DFT results

[r2SCAN+U] Mn7P6O24 in P-1: volume magnetization μ_0M = 0.57 T
[r2SCAN+rVV10] Np3AgTl4S8 in R-3m: d_NN(Np–S) = 2.72 angstrom, d_NN(Ag–S) = 2.82 angstrom, d_NN(Tl–S) = 3.15 angstrom
[r²SCAN] Ca4PtAu2 in R-3m: volume per atom = 25.8 A^3/atom
[r2SCAN+rVV10] NpBa2RbS5 in Immm: electron effective mass m_n* (density of states) = 5.8 m_e, electron effective density of states (Nc) at 300 K = 3.5e+20 cm^-3, separation between the lowest conduction band and the next one of the same spin = 0.07 eV, valence-band hole effective mass = 2.9 m_e, valence-band density-of-states effective mass = 4.8 m_e, effective density of states in the valence band at 300 K = 2.6e+20 cm^-3
[r²SCAN] SnCuYS3 in Pnma: Y 4d electron count per atom (filled states) = 1.8, Cu 3d electron count per atom (filled states) = 9.7, VBM-referenced center of mass of the occupied Cu 3d partial DOS = -2.04 eV, Sn 5s electron count per atom (filled states) = 1.9, VBM-referenced center of mass of the occupied Sn 5s partial DOS = -5.60 eV, Sn 5p electron count per atom (filled states) = 1.6
[r²SCAN] SnGa10Ag2 in Fmmm: mean net atomic charge of Ag from Bader analysis = -0.22 e, mean net atomic charge of Ga from Bader analysis = 0.03 e, mean net atomic charge of Sn from Bader analysis = 0.16 e
[r2SCAN+rVV10] SnBa3As3 in Pnma: Fermi-level DOS projected onto Ba 5d orbitals (per eV per Ba atom) = 0.039, Fermi-level DOS projected onto Sn 5s orbitals (per eV per Sn atom) = 0.081, Fermi-level DOS projected onto Sn 5p orbitals (per eV per Sn atom) = 0.072, Fermi-level DOS projected onto As 4s orbitals (per eV per As atom) = 0.008, Fermi-level DOS projected onto As 4p orbitals (per eV per As atom) = 0.052
[r2SCAN+U] BaSnVF6 in P1: elastic tensor component C45 = -6.9 GPa, elastic tensor component C46 = 3.8 GPa, elastic tensor component C56 = 5.7 GPa
[r²SCAN] RhCo2CaSi2 in Imma: mean Ca Bader volume = 12.6 Å3, mean Co Bader volume = 14.2 Å3, mean Rh Bader volume = 19.7 Å3, mean Si Bader volume = 12.3 Å3
[r2SCAN+U+rVV10] Cs3TlMn2Br8 in P-3m1: effective mass of conduction electrons within the a–b plane = 2.0 m_e, effective mass of electrons along the crystallographic c axis = 11 m_e
[r²SCAN] Zn3V in R-3m: E_form = -0.06 eV atom⁻¹
[r²SCAN] aluminum tantalate in P21/c: elastic tensor component C46 = -34.5 GPa